Simulation summary

Formula	Space group	Method	Result
Ce2AgO2S2	P-3m1	DFT (r2SCAN)	Ag 4d contribution to N(EF) in states per eV per Ag atom 0.002; Ce 5d contribution to N(EF) in states per eV per Ce atom 0.023; Ce 4f contribution to N(EF) in states per eV per Ce atom 2.30; O 2p contribution to N(EF) in states per eV per O atom 0.027; S 3p contribution to N(EF) in states per eV per S atom 0.021
TiSn2O6	P42/mnm	DFT (r2SCAN)	electron effective mass in the ab plane 1.8 m_e; conduction-band effective mass along c 0.60 m_e